Simulation summary

[r2SCAN+rVV10] B2P2N2Br4Cl6 (Cmce, no. 64): magnitude of e²qQ/h at the Br site = 331 MHz, highest Br NQR frequency = 166 MHz
[r2SCAN+rVV10] C15H20BrNO3 (P21, no. 4): magnitude of e²qQ/h at the Br site = 550 MHz, highest Br NQR frequency = 276 MHz
[DFT (r2SCAN)] Cr2RuRh (Pmmn, no. 59): magnitude of e²qQ/h at the Ru site = 24.4 MHz, highest Ru NQR frequency = 6.73 MHz, V_zz(Rh) = -2.86 ×10²¹ V/m², asymmetry parameter η of the Rh EFG tensor = 0.38
[DFT (r2SCAN)] HfZn2Ga5 (C2/m): magnitude of e²qQ/h at the Zn site = 17.9 MHz, highest Zn NQR frequency = 5.18 MHz
[DFT (r2SCAN)] Ti2IrGa (Cmmm, no. 65): magnitude of e²qQ/h at the Ga site = 27.9 MHz, highest Ga NQR frequency = 15.4 MHz
[DFT (r2SCAN)] Ca2PtInO6 (P21/c, no. 14): magnitude of e²qQ/h at the In site = 45.4 MHz, highest In NQR frequency = 7.41 MHz
[DFT (r2SCAN)] Rb3LiZn2F8 (P-3m1, no. 164): magnitude of e²qQ/h at the Zn site = 11.8 MHz, highest Zn NQR frequency = 3.54 MHz
[r2SCAN+rVV10] Rb2BaU2S7 (I4/mmm, no. 139): magnitude of e²qQ/h at the Ba site = 2.54 MHz, highest Ba NQR frequency = 1.27 MHz
[r2SCAN+U] NaYbNiWO6 (P21, no. 4): magnitude of e²qQ/h at the Ni site = 5.10 MHz, highest Ni NQR frequency = 2.65 MHz, V_zz(W) = 7.77 ×10²¹ V/m², asymmetry parameter η of the W EFG tensor = 0.61
[r2SCAN+rVV10] RbInPo2 (I4/mcm, no. 140): magnitude of e²qQ/h at the In site = 31.0 MHz, highest In NQR frequency = 5.17 MHz, V_zz(Po) = -87.9 ×10²¹ V/m², asymmetry parameter η of the Po EFG tensor = 0.27
[DFT (r2SCAN)] Li2SrSiS4 (I-42m, no. 121): magnitude of e²qQ/h at the S site = 17.4 MHz, highest S NQR frequency = 8.75 MHz
[r2SCAN+U] BaCoPuO5 (C2/c, no. 15): magnitude of e²qQ/h at the Co site = 18.6 MHz, highest Co NQR frequency = 3.79 MHz
[DFT (r2SCAN)] CoPd2Al8 (C2/m): magnitude of e²qQ/h at the Pd site = 65.5 MHz, highest Pd NQR frequency = 19.1 MHz
[DFT (r2SCAN)] MgHfN2 (Pnma, no. 62): magnitude of e²qQ/h at the Hf site = 568 MHz, highest Hf NQR frequency = 109 MHz
[r2SCAN+rVV10] Ca2PdGa (R3m, no. 160): magnitude of e²qQ/h at the Ga site = 44.8 MHz, highest Ga NQR frequency = 22.4 MHz
[r2SCAN+rVV10] K2LiCuCl6 (P21/c): magnitude of e²qQ/h at the Li site = 0.287 MHz, highest Li NQR frequency = 0.144 MHz, V_zz(Cu) = -18.1 ×10²¹ V/m², asymmetry parameter η of the Cu EFG tensor = 0.01, magnitude of e²qQ/h at the Cu site = 96.4 MHz, highest Cu NQR frequency = 48.2 MHz
[DFT (r2SCAN)] Hf4Ni2S (C2/m, no. 12): magnitude of e²qQ/h at the S site = 2.30 MHz, highest S NQR frequency = 1.26 MHz
[r2SCAN+rVV10] Rb2CaSn2S4 (C2/m, no. 12): magnitude of e²qQ/h at the Ca site = 0.983 MHz, highest Ca NQR frequency = 0.208 MHz, V_zz(Sn) = -14.6 ×10²¹ V/m², asymmetry parameter η of the Sn EFG tensor = 0.05
[DFT (r2SCAN)] La2MnIr3 (R-3m, no. 166): magnitude of e²qQ/h at the Mn site = 49.4 MHz, highest Mn NQR frequency = 14.8 MHz
[r2SCAN+rVV10] CsCaAsS4 (P21/m, no. 11): magnitude of e²qQ/h at the Ca site = 1.65 MHz, highest Ca NQR frequency = 0.325 MHz, V_zz(As) = -0.21 ×10²¹ V/m², asymmetry parameter η of the As EFG tensor = 0.07, magnitude of e²qQ/h at the As site = 1.56 MHz, highest As NQR frequency = 0.781 MHz
[DFT (r2SCAN)] Ca2CoRu3Ge4 (P-4m2): magnitude of e²qQ/h at the Co site = 12.8 MHz, highest Co NQR frequency = 2.74 MHz
[DFT (r2SCAN)] Zr2TaRu (Imm2): magnitude of e²qQ/h at the Ru site = 21.9 MHz, highest Ru NQR frequency = 6.57 MHz
[r2SCAN+U] Cu3Ni4NbO12 (Im-3, no. 204): magnitude of e²qQ/h at the Ni site = 2.26 MHz, highest Ni NQR frequency = 1.13 MHz, V_zz(Nb) = 0.00 ×10²¹ V/m², V_zz(O) = -5.93 ×10²¹ V/m², asymmetry parameter η of the O EFG tensor = 0.85, magnitude of e²qQ/h at the O site = 3.67 MHz
[r2SCAN+rVV10] KLiSb2Cl8 (P-1, no. 2): magnitude of e²qQ/h at the Li site = 0.113 MHz, highest Li NQR frequency = 0.062 MHz, V_zz(Sb) = -15.6 ×10²¹ V/m², asymmetry parameter η of the Sb EFG tensor = 0.63, magnitude of e²qQ/h at the Sb site = 205 MHz, highest Sb NQR frequency = 57.6 MHz